First-principles data

At the GFN1-xTB (tight binding) level, Bi5Sb3Se12 [Pm] (remark: without LO-TO splitting) shows a top zone-centre optical mode of 239 cm⁻¹.
At the PET-MAD-S 1.6 (machine-learned potential) level, Ca4AsNbS8 [C2/m] (remark: without LO-TO splitting) shows a top zone-centre optical mode of 374 cm⁻¹.
According to GFN1-xTB (tight binding), ordered GaP0.5As0.5 [P-4m2] (in the In2PAs lattice) (remark: without LO-TO splitting) has a top zone-centre optical mode of 231 cm⁻¹.
According to PET-OMat-S (machine-learned potential), Ni2PtVSi4 [Pm] (remark: without LO-TO splitting) has a top zone-centre optical mode of 414 cm⁻¹.
According to rigid-ion Morse (force field), MgCo3O4 [P3m1] (remark: without LO-TO splitting) has a top zone-centre optical mode of 642 cm⁻¹.
At the r2SCAN level, ordered Ga0.2Al0.8P0.8As0.2 [R3m] (remark: without LO-TO splitting) shows a top zone-centre optical mode of 477 cm⁻¹.
At the MACE-MPA-0 (machine-learned potential) level, ordered In0.25Ga0.75BO3 [R32] (remark: without LO-TO splitting) shows a top zone-centre optical mode of 1290 cm⁻¹.
According to LDA, HfAl2BaO6 [R32] (remark: without LO-TO splitting) has a top zone-centre optical mode of 770 cm⁻¹.